Relaxed structures from a DFT study of the gas-phase protolysis Ru(acac)3 + HCl → Ru(acac)2Cl + Hacac; Hacac: acetylacetone (enol), acac: acetylacetonate

They can include metastable forms and fragments. Learned potentials proposed many of the starting structures.

A free molecule (10 C, 1 Cl, 14 H, 4 O and 1 Ru atoms, doublet), relaxed in ωB97X-D3(BJ):
30
pbc="F F F"
Ru 0.103 -0.235 -0.023
C -3.695 -1.595 -1.357
H -4.223 -1.54 -2.317
H -4.243 -1.007 -0.604
H -3.67 -2.637 -1.005
C -2.289 -1.065 -1.442
O -1.597 -1.209 -0.377
C -1.814 -0.502 -2.637
H -2.505 -0.445 -3.478
C -0.479 -0.138 -2.865
C -0.029 0.283 -4.238
H -0.83 0.203 -4.985
H 0.32 1.326 -4.186
H 0.828 -0.335 -4.545
O 0.446 -0.161 -1.983
C 3.74 1.53 1.37
H 3.618 2.512 0.886
H 4.177 1.667 2.367
H 4.424 0.939 0.743
C 2.396 0.848 1.419
O 1.893 0.591 0.276
C 1.806 0.555 2.66
H 2.355 0.852 3.554
C 0.572 -0.088 2.853
C 0.072 -0.349 4.251
H -0.86 0.217 4.401
H 0.802 -0.06 5.018
H -0.173 -1.417 4.355
O -0.21 -0.49 1.929
Cl -0.935 1.75 -0.041

The products' complex (15 C, 1 Cl, 22 H, 6 O and 1 Ru atoms, doublet), relaxed in ωB97X-D3(BJ):
45
pbc="F F F"
Ru -0.391 -0.537 0.239
C 2.455 -3.607 1.094
H 3.248 -4.083 0.503
H 2.869 -3.25 2.049
H 1.679 -4.351 1.333
C 1.804 -2.454 0.37
O 0.951 -1.809 1.055
C 2.192 -2.151 -0.95
H 2.954 -2.782 -1.407
C 1.771 -1.022 -1.667
C 2.4 -0.698 -3
H 3.148 -1.443 -3.303
H 2.875 0.293 -2.941
H 1.609 -0.637 -3.762
O 0.89 -0.183 -1.279
C 0.257 5.281 2.415
H 0.682 5.405 3.418
H -0.775 5.666 2.402
H 0.838 5.872 1.691
C 0.253 3.845 1.991
O -0.244 3.658 0.783
C 0.714 2.823 2.791
H 1.09 3.061 3.785
C 0.667 1.455 2.367
C 1.074 0.35 3.29
H 1.405 0.732 4.263
H 0.215 -0.329 3.409
H 1.873 -0.239 2.817
O 0.273 1.199 1.198
C -2.368 -3.34 -2.276
H -1.459 -3.848 -2.632
H -3.074 -3.216 -3.108
H -2.825 -3.98 -1.506
C -1.985 -2.024 -1.642
O -1.064 -2.115 -0.772
C -2.654 -0.847 -2.034
H -3.421 -0.956 -2.8
C -2.451 0.446 -1.527
C -3.279 1.591 -2.055
H -3.879 2.002 -1.228
H -2.608 2.39 -2.403
H -3.947 1.286 -2.871
O -1.616 0.779 -0.622
Cl -1.919 -0.914 1.929
H -0.226 2.681 0.593

The reactants' complex (15 C, 1 Cl, 22 H, 6 O and 1 Ru atoms, doublet), relaxed in ωB97X-D3(BJ):
45
pbc="F F F"
Ru -0.158 -0.151 0.002
C 1.848 -2.795 2.671
H 2.696 -3.479 2.539
H 2.115 -2.009 3.394
H 0.995 -3.35 3.091
C 1.42 -2.148 1.377
O 0.471 -1.305 1.501
C 2.047 -2.517 0.175
H 2.847 -3.253 0.242
C 1.676 -2.095 -1.116
C 2.382 -2.67 -2.319
H 3.134 -3.422 -2.045
H 2.868 -1.85 -2.869
H 1.638 -3.121 -2.992
O 0.758 -1.259 -1.392
C -1.423 2.356 3.217
H -0.88 3.029 3.893
H -1.884 1.543 3.798
H -2.237 2.91 2.724
C -0.53 1.755 2.16
O -1.123 0.981 1.343
C 0.834 2.1 2.123
H 1.188 2.802 2.879
C 1.747 1.727 1.125
C 3.123 2.338 1.099
H 3.346 2.906 2.011
H 3.873 1.547 0.954
H 3.177 3.013 0.23
O 1.511 0.92 0.163
C -3.869 -2.102 -0.949
H -3.452 -3.117 -1.033
H -4.621 -1.945 -1.734
H -4.35 -2.025 0.038
C -2.74 -1.102 -1.016
O -1.823 -1.288 -0.163
C -2.793 -0.071 -1.98
H -3.66 -0.06 -2.64
C -1.85 0.947 -2.163
C -2.077 1.991 -3.227
H -2.136 2.983 -2.754
H -1.212 2.008 -3.907
H -2.994 1.806 -3.801
O -0.772 1.096 -1.489
Cl 0.723 3.781 -1.601
H 0.167 2.593 -1.562
